DFT results

SevenNet-l3i5 (machine-learned potential) predicts that Co6NiSi2Ti2 [P3m1] has a lowest optical phonon frequency at Γ (imaginary shown as negative) of 66.06 1/cm.

SevenNet-l3i5 (machine-learned potential) predicts that ZrV3 [P4/nmm] has a lowest optical phonon frequency at Γ (imaginary shown as negative) of 50.62 1/cm.

PET-MAD-S 1.6 (machine-learned potential) gives Hf3Sn [Cmcm] a lowest optical phonon frequency at Γ (imaginary shown as negative) of 53.94 1/cm.

PBEsol predicts that wurtzite BeO has a lowest optical phonon frequency at Γ (imaginary shown as negative) of 323.7 1/cm, an average high-frequency dielectric constant of 3.124, an orientationally averaged refractive index in the long-wavelength limit of 1.767 and a refractive index difference n_e − n_o of 0.019. Measurements on it find an electronic permittivity of 3 (alpha, 300 K, approximate), a refractive index of 1.72 (hexagonal, at 589 nm) and a size of the birefringence of 0.014 (single crystal).

PET-OMat-S (machine-learned potential) predicts that MnRu3W2 [P4/mmm] (remark: not the ground state) has a lowest optical phonon frequency at Γ (imaginary shown as negative) of 78.77 1/cm.

LDA gives CuN2 [R-3m] a lowest optical phonon frequency at Γ (imaginary shown as negative) of 360.1 1/cm.

PET-OMat-S (machine-learned potential) predicts that C2NbSi [R3m] has a lowest optical phonon frequency at Γ (imaginary shown as negative) of 148.6 1/cm.

rVV10 gives C14H24Pb2 [C2/m] a lowest optical phonon frequency at Γ (imaginary shown as negative) of -31.28 1/cm.

EAM (force field) predicts that Co3Ni5 [P4/mmm] has a lowest optical phonon frequency at Γ (imaginary shown as negative) of 82.53 1/cm.

PBEsol gives C3Mn5 [I4/mcm] a lowest optical phonon frequency at Γ (imaginary shown as negative) of 159.7 1/cm.

PBEsol predicts that Al2AsIn3Sb4 [Imm2] has a lowest optical phonon frequency at Γ (imaginary shown as negative) of 35.06 1/cm.

BEEF-vdW predicts that GeSSr3 [Pm-3m] has a lowest optical phonon frequency at Γ (imaginary shown as negative) of -37.27 1/cm.

PET-OMat-S (machine-learned potential) predicts that Fe3MnNi12 [P4/mmm] has a lowest optical phonon frequency at Γ (imaginary shown as negative) of 87.74 1/cm.

EAM (force field) predicts that Mg2Ni [Fm-3m] has a lowest optical phonon frequency at Γ (imaginary shown as negative) of 229.6 1/cm.

HSE06 predicts that Mo4NbW [Cmmm] has a lowest optical phonon frequency at Γ (imaginary shown as negative) of 160.8 1/cm.

MACE-MPA-0 (machine-learned potential) predicts that CdMgS4Zn2 [I-4m2] has a lowest optical phonon frequency at Γ (imaginary shown as negative) of -82.86 1/cm.